| Crystal | Space group | Theory | Volume [Å³ per atom] |
|---|---|---|---|
| Zr3MoN6 | Cmc21 | DFT (r2SCAN) | 12.4 |